First-principles data

Cs2KSb2Cl9 [P-3m1, trigonal]; r2SCAN+rVV10; ρ: 3.27 g cm⁻³; signed distance to the hull of all other phases (positive above): 22 meV atom⁻¹; atomisation energy per atom: 3.09 eV atom⁻¹
huntite-type PrFe3(BO3)4; r2SCAN+U; ρ: 4.40 g cm⁻³; signed distance to the hull of all other phases (positive above): 12 meV atom⁻¹
Sc10Sb3Te3 [P2_1/m, monoclinic]; r2SCAN+rVV10; ρ: 5.42 g cm⁻³; signed distance to the hull of all other phases (positive above): 28 meV atom⁻¹; atomisation energy per atom: 4.61 eV atom⁻¹; Fermi-level density of states: 0.69 per eV per atom
Zr3Si [P4_2/n, tetragonal]; PBEsol; ρ: 6.27 g cm⁻³; signed distance to the hull of all other phases (positive above): 20 meV atom⁻¹; Fermi-level density of states: 1.06 per eV per atom
DyTl3 [Pm-3m, cubic]; r²SCAN; ρ: 12.26 g cm⁻³; signed distance to the hull of all other phases (positive above): -21 meV atom⁻¹; Fermi-level density of states: 0.47 per eV per atom
BaSrPrNbO6 [P-1, triclinic]; HSE06; ρ: 5.98 g cm⁻³; signed distance to the hull of all other phases (positive above): 36 meV atom⁻¹
CuAsTe [Pnma]; r²SCAN; ρ: 5.97 g cm⁻³; signed distance to the hull of all other phases (positive above): -7 meV atom⁻¹; atomisation energy per atom: 3.08 eV atom⁻¹; Fermi-level density of states: 0.19 per eV per atom
Sr2Ti6O11N2 [Cm]; r²SCAN; ρ: 4.25 g cm⁻³; signed distance to the hull of all other phases (positive above): 38 meV atom⁻¹; atomisation energy per atom: 6.53 eV atom⁻¹
Fe5In2Si [I4/mmm, tetragonal]; r²SCAN; ρ: 7.96 g cm⁻³; signed distance to the hull of all other phases (positive above): 219 meV atom⁻¹; atomisation energy per atom: 4.00 eV atom⁻¹; Fermi-level density of states: 0.71 per eV per atom
HgZn4TeSe4 [I-4m2, tetragonal]; r2SCAN+rVV10; ρ: 6.08 g cm⁻³; signed distance to the hull of all other phases (positive above): 64 meV atom⁻¹; atomisation energy per atom: 2.71 eV atom⁻¹
Cu2SiTeS2 [Imm2, orthorhombic]; r2SCAN+rVV10; ρ: 4.83 g cm⁻³; signed distance to the hull of all other phases (positive above): 27 meV atom⁻¹; atomisation energy per atom: 4.01 eV atom⁻¹
LiLaNi2Pb2 [P-3m1, trigonal], spin polarisation off; r²SCAN; ρ: 9.02 g cm⁻³; atomisation energy per atom: 3.71 eV atom⁻¹; Fermi-level density of states: 0.683 per eV per atom
HfTi2C3 [Immm]; r²SCAN; ρ: 7.82 g cm⁻³; signed distance to the hull of all other phases (positive above): 51 meV atom⁻¹; atomisation energy per atom: 7.40 eV atom⁻¹; Fermi-level density of states: 0.13 per eV per atom
CoSn3 [Cmce, orthorhombic]; r2SCAN+rVV10; ρ: 8.36 g cm⁻³; signed distance to the hull of all other phases (positive above): 40 meV atom⁻¹; atomisation energy per atom: 3.81 eV atom⁻¹; Fermi-level density of states: 0.33 per eV per atom
MnPt2Al4 [R-3m]; r2SCAN+rVV10; ρ: 8.59 g cm⁻³; signed distance to the hull of all other phases (positive above): -19 meV atom⁻¹; atomisation energy per atom: 5.25 eV atom⁻¹; Fermi-level density of states: 0.24 per eV per atom
YZr2N3 [I4/mmm]; LDA; ρ: 7.07 g cm⁻³; signed distance to the hull of all other phases (positive above): 42 meV atom⁻¹; Fermi-level density of states: 0.26 per eV per atom
chalcopyrite CdSnP2 [I-42d, tetragonal]; r²SCAN; ρ: 4.77 g cm⁻³; signed distance to the hull of all other phases (positive above): -27 meV atom⁻¹; atomisation energy per atom: 2.95 eV atom⁻¹ [experiment: density = 4.85 g/cm³ (chalcopyrite, 298 K, X-ray)]
MgBe2Te3 [Cmc21]; r²SCAN; ρ: 4.53 g cm⁻³; signed distance to the hull of all other phases (positive above): 34 meV atom⁻¹; atomisation energy per atom: 3.32 eV atom⁻¹
CdZnSi2As4 [I-4, tetragonal]; r²SCAN; ρ: 4.89 g cm⁻³; signed distance to the hull of all other phases (positive above): 11 meV atom⁻¹; atomisation energy per atom: 3.14 eV atom⁻¹
Nb2VC2 [C2/m, monoclinic]; r²SCAN; ρ: 7.09 g cm⁻³; signed distance to the hull of all other phases (positive above): 39 meV atom⁻¹; atomisation energy per atom: 7.16 eV atom⁻¹; Fermi-level density of states: 0.41 per eV per atom
Ta3W2Os [Cmmm, orthorhombic]; r²SCAN; ρ: 18.46 g cm⁻³; signed distance to the hull of all other phases (positive above): 6 meV atom⁻¹; atomisation energy per atom: 8.27 eV atom⁻¹; Fermi-level density of states: 0.44 per eV per atom
Ag2InBS4 [I-4, tetragonal]; r²SCAN; ρ: 4.82 g cm⁻³; signed distance to the hull of all other phases (positive above): 23 meV atom⁻¹; atomisation energy per atom: 3.72 eV atom⁻¹
ZrCoGa [P-62m, hexagonal]; r²SCAN; ρ: 7.86 g cm⁻³; signed distance to the hull of all other phases (positive above): 5 meV atom⁻¹; atomisation energy per atom: 4.94 eV atom⁻¹; Fermi-level density of states: 0.60 per eV per atom
YFe3 [P6_3/mmc, hexagonal]; r²SCAN; ρ: 6.74 g cm⁻³; signed distance to the hull of all other phases (positive above): 28 meV atom⁻¹; atomisation energy per atom: 4.52 eV atom⁻¹; Fermi-level density of states: 0.53 per eV per atom
NaCu6O8 [Fm-3m, cubic]; r²SCAN; ρ: 4.81 g cm⁻³; signed distance to the hull of all other phases (positive above): 72 meV atom⁻¹; atomisation energy per atom: 3.90 eV atom⁻¹; Fermi-level density of states: 0.21 per eV per atom
VFe14Ge [Pm-3m]; r²SCAN; ρ: 7.91 g cm⁻³; signed distance to the hull of all other phases (positive above): 19 meV atom⁻¹; atomisation energy per atom: 4.67 eV atom⁻¹; Fermi-level density of states: 0.52 per eV per atom
HoPtIn [P-62m]; r²SCAN; ρ: 12.34 g cm⁻³; signed distance to the hull of all other phases (positive above): -67 meV atom⁻¹; Fermi-level density of states: 0.78 per eV per atom
Li2La3Al9 [Immm]; r²SCAN; ρ: 3.75 g cm⁻³; signed distance to the hull of all other phases (positive above): 22 meV atom⁻¹; atomisation energy per atom: 3.78 eV atom⁻¹; Fermi-level density of states: 0.34 per eV per atom
RbCd(NO3)Cl2 [P6_3/mmc, hexagonal]; r2SCAN+rVV10; ρ: 3.19 g cm⁻³; signed distance to the hull of all other phases (positive above): 22 meV atom⁻¹; atomisation energy per atom: 3.48 eV atom⁻¹
Hf5Ge3 [P63/mcm]; r²SCAN; ρ: 12.15 g cm⁻³; atomisation energy per atom: 6.17 eV atom⁻¹; Fermi-level density of states: 0.37 per eV per atom
B82 Ni2In; r²SCAN; ρ: 9.45 g cm⁻³; signed distance to the hull of all other phases (positive above): 143 meV atom⁻¹; atomisation energy per atom: 3.89 eV atom⁻¹; Fermi-level density of states: 0.49 per eV per atom
Y4GeTe4 [C2/m, monoclinic]; r2SCAN+rVV10; ρ: 5.55 g cm⁻³; signed distance to the hull of all other phases (positive above): -7 meV atom⁻¹; atomisation energy per atom: 5.06 eV atom⁻¹